* cubic Ta in Im-3m, #229, tensile loading in the [111] direction, uniaxial stress state: DFT (r2SCAN) (remark: the structure may change to another form before the highest stress; past the first instability in r2SCAN) spacing of the Ta-Ta neighbours stretched most by the load at 37.5% strain in tension 3.933 Å, spacing of the Ta-Ta neighbours stretched most by the load at 40% strain in tension 4.005 Å, spacing of the Ta-Ta neighbours stretched most by the load at 42.5% strain in tension 4.076 Å